First-principles data

Task: estimate the HISS result for CuZn₂AlSe₄ (space group I4̄2m).
Answer: band gap calculated with HISS 2.75 eV and computed HISS minimum direct gap minus fundamental gap 0.00 eV

Q: What does HISS give for CuBe₂BS₄ (space group Pmn2₁)?
A: The band gap calculated with HISS is 4.14 eV and the computed HISS minimum direct gap minus fundamental gap is 0.24 eV.